First-principles data

* Zr3NbN4 [No. 139]: PBE density of states within about 0.4 eV of the Fermi level 0.410 states/eV per atom